HfTaGaC (P-3m1), (11-20) in-plane biaxial strain of +1%, no out-of-plane cell relaxation
functional: PBEsol
density of states within about 0.2 eV of the Fermi level: 0.280 states/eV per atom
energy relative to the unstrained cell: 3.831 meV/atom
mean in-plane stress, positive in tension: 4.059 GPa

BaRh3B2 (P6/mmm), under biaxial strain of +2% in the (0001) plane
functional: r2SCAN+SOC
density of states within about 0.2 eV of the Fermi level: 0.276 states/eV per atom
energy relative to the unstrained cell: 13.37 meV/atom
mean in-plane stress, positive in tension: 7.378 GPa

AuPd3 (I4/mmm)
functional: PBEsol
density of states within about 0.2 eV of the Fermi level: 1.607 states/eV per atom
mean Fermi velocity: 2.475 10⁵ m/s
Drude plasma energy (mean over directions): 5.319 eV
Drude plasma energy (in the basal plane): 5.536 eV
Drude plasma energy (along c): 4.856 eV
resistivity times mean free path, ρλ (mean over directions): 7.411 10⁻¹⁶ Ω m²

BaSrFe2S6 (Fm-3m)
functional: HSE12s
density of states within about 0.2 eV of the Fermi level: 0.345 states/eV per atom
spin polarisation near the Fermi level: -4.36 %
largest spin moment on one atom: 4.053 μB